Simulation summary

Formula, Symmetry, System, Theory, Remark, Result
kesterite Cu2ZnGeS4, I-4, "In substituting for Cu (site 1 of 2), 1 in 8", mBEEF, -, reflectance at 589 nm 23.55 %; refractive index at 589 nm 2.714; k at 589 nm 0.637; refractive index at 193 nm 2.613; k at 193 nm 1.526
UReB₃, "P6₃/mmc, #194", "Zr substitutional on U, substituted fraction x = 1/6", r2SCAN, -, D(E) averaged from about 0.4 eV below to about 0.4 eV above EF 0.504 states/eV per atom
BaZnAlSi₂, "I-4m2, #119", "neutral vacant Al site, 25 atoms per supercell, pure elements as reference", r2SCAN, -, E_form -0.3 eV
BaSF, C2/m, "(100) surface, 8.8 Å film", HSE12s, -, IP 3.8 eV
Rb₂TeAt₆, "I4/m, #87", -, r2SCAN, doubtful, hole conductivity effective mass (directional harmonic mean) 0.640 m₀
V3SiC, Cmcm, "(110) surface, 5.8 Å film", HSE06, -, D(E) averaged from about 0.2 eV below to about 0.2 eV above EF 0.510 states/eV per atom
SrLa2ZrO6, R3, -, PBEsol, -, compression modulus 110 GPa
MgSnZn2O4, Cm, "(010) surface, 5.0 Å film", r2SCAN, -, IP 4.9 eV